Compound & Space group & Case & Method & Remark & Result \\
\hline
decomposition of adsorbed cyclo[CH$_2$CH$_2$CH$_2$CHCH$_2$CH$_2$CHCH] to adsorbed 1,5-cyclooctadiene and adsorbed H on Ir(111) & - & cod: 1,5-cyclooctadiene & rev-vdW-DF2 & - & C-H bond length in the transition state (breaking bond) 1.47 Å; magnitude of the TS imaginary frequency with the slab atoms held fixed 657 cm⁻¹; transition-state net Bader charge of the adsorbate 0.02 e; change in forward activation energy on including zero-point energy -0.07 eV \\
the gas-phase dissociative electron attachment e⁻ + InEt2Cl → InEt2⁻ + Cl & - & - & B2GP-PLYP-D3(BJ)//ωB97X-D3(BJ) & not checked against measurements & thermodynamic threshold energy at 0 K 3.06 eV \\
ordered In$_{0.125}$Al$_{0.875}$N & Cm & Ag-for-Al substitution, an ordered alloy, on the 2a site with 4 N neighbours at a mean 1.91 Å & DD-RSH-CAM & - & zero-phonon line for electron capture in charge state -1 2.54 eV; reorganization energy for electron capture by the q = -1 defect 0.59 eV; mean energy of the phonons coupled to electron capture by a center of charge -1 73 meV; HR factor S, lower limit (e⁻ capture, charge state -1) 8.0; classical barrier for nonradiative electron capture in the -1 charge state 1.62 eV; peak photon energy emitted if electron capture by the -1 charge state is radiative 1.95 eV \\
a free-standing (001) film of 8 cation layers cut from polar orthorhombic (Pca21) Hf0.5Zr0.5O2 & - & polar axis c, Hf and Zr in alternate planes, with 2 × (O replaced by 2 F) on each face per 26 Å² cell, faces named by its polarization as cut & r²SCAN+rVV10 & not checked against measurements; the film left that phase as it relaxed, and what it became depends on the search & area-normalized excess energy ΔE/2A (average of both faces, relative to the crystal and free HF and H$_2$O at 0 K) -1.418 J/m2; energy with respect to the bulk monoclinic (P21/c) phase and isolated HF and H$_2$O molecules at 0 K -253.2 meV per cation; vacuum level of the positively polarized surface relative to the negatively polarized surface 0.00 eV \\
(101)-oriented α-cristobalite SiO$_2$ with a single-silanol surface concentration of 4.9 × 10¹⁴ cm⁻² & - & Hf atom (in C6H20Hf2N3O3; bonded to 2 O and 3 N) of the adsorbed product of the step Hf-O-H* + Hf(NMe2)4 → Hf-O-Hf(NMe2)3* + HNMe2 (earlier: HfCl4 binds at O-H and loses Cl as HCl, then H2O replaces the grafted group's Cl with OH, releasing HCl (three times)), coverage 0.61 per nm² & r²SCAN ΔSCF on r²SCAN+rVV10 geometries & its lab check passed, but had no case like this; its calibration, in a metal, may not carry over; the product may have lower forms; less sure for a transition metal in a compound & Hf 4f7/2 core-level binding energy (CLBE, from the surface's pre-adsorption vacuum level, aligned to one measured peak) 20.74 eV \\
amorphous CaMgSi$_2$O$_6$ network & - & reaction Si-O + H2O → Si-OH + H-O of one molecule with one Si-O bond, at one 1.91 Å bond picked for a low product, with the attacked Si bonded to 5 O, and the leaving O to 2 Si and 1 Mg at angles of 93° and 138° to the bond & transition-state theory on r²SCAN+rVV10 & not checked against measurements; a learned potential made the glass; other bonds change too; may be several orders of magnitude too high; the search is unsure in glasses with a metal; the highest of 2 saddles; includes the molecule's move from another atom, where it may react more easily; no tunnelling or back reaction & common logarithm of the rate constant in s⁻¹ at T = 25 °C, given a molecule neighboring the bond -2.7 \\
H_i in a-In-Ga-Zn-O (In:Ga:Zn = 1:3:2) & - & charge -1, as a hydroxyl whose O is bonded to Ga at 2.05 Å, Zn at 2.11 Å, In at 2.34 Å, with the next O 1.94 Å from H & DFT-r2SCAN & a learned potential made the glass; this method's wavenumbers just missed their lab check & harmonic O–H bond-stretching wavenumber 3388 cm⁻¹; d_O-H 0.983 Å; Bader charge of H 0.60 e \\
gas-phase dissociative electron attachment e⁻ + n-C4H10 → nBu + H⁻ & - & parent molecule: butane & PBE0-D3(BJ)//ωB97X-D3(BJ) & not checked against measurements & thermodynamic threshold energy at 0 K 3.55 eV \\
gas-phase dissociative ionization e⁻ + SbH2(iPr) → SbH2 + iPr⁺ + 2 e⁻ & - & - & PBE0-D3(BJ)//ωB97X-D3(BJ) & not checked against measurements & thermodynamic threshold energy at 0 K 9.41 eV \\
gas-phase dissociation Mo(CO)4(NMe3)⁺ (rearranged) → Mo(CO)4 + NMe3⁺ & - & - & ωB97M-V//ωB97X-D3(BJ) & not checked against measurements; far from the other functionals & E$_{diss}$ at 0 K 2.28 eV \\
amorphous form of InGaZnO$_4$ & - & O atom (bonded to 3 In and 1 Zn; 3.87 Å from the defect) at interstitial H (charge -1; as H on metal; nearest metals Zn at 1.7 Å, In at 1.8 Å, Zn at 2.8 Å, In at 2.8 Å and Ga at 2.9 Å) & LAK on r²SCAN geometries & such values missed their lab check; a learned potential made the glass; usually not the lowest form at this charge & ¹⁷O QCC (C_Q) 3.10 MHz \\
TaSi$_2$ & P6$_4$22 & (11-20) slab, outer planes as cut: TaSi2/Si2/Ta2/Si2 at depths of 0.0/1.1/1.2/1.3 Å & rev-vdW-DF2 & not checked against measurements & E$_{surf}$ 2.44 J/m2 \\
WOF2 adsorbed on W(110) & - & - & detailed balance with unit sticking on r²SCAN+rVV10//rev-vdW-DF2 & the same calculation in rev-vdW-DF2 missed its lab check on binding energies & lg(k$_{des}$/s⁻¹) at T = 200 °C -35.4; lg(k$_{des}$/s⁻¹) at T = 300 °C -26.2; lg(k$_{des}$/s⁻¹) at T = 400 °C -19.7 \\
gas-phase reaction ZrH4 + NH3 → ZrH3(NH2) + H2 & - & - & r²SCAN-D4//PBE0-D3(BJ) & not checked against measurements; the reactants first form a complex; the barrier from the reactants' complex may be much higher & ΔH‡ (298 K), one step, relative to separated reactants -44.6 kJ/mol \\
the aqueous equilibrium [NbO(OH)4(H2O)]⁻ + H2O2 ⇌ [NbO(O2)(OH)2(H2O)2]⁻ + H2O & - & ligand, in any protonation state: peroxide & ωB97M-V/C-PCM//B3LYP-D4 with no outer waters & not checked against measurements, and ωB97M-V/SMD's mean absolute error on binding constants is 8.1 log units & log10 equilibrium constant (25 °C) 4.9 \\
isolated Ne⁰–Ba⁰ atom pair & - & lowest electronic state found, head-on collision, by centre-of-mass energy & scalar-relativistic ωB97M-V & not checked against measurements & distance of closest approach r$_0$ at E = 1000 eV 0.510 Å \\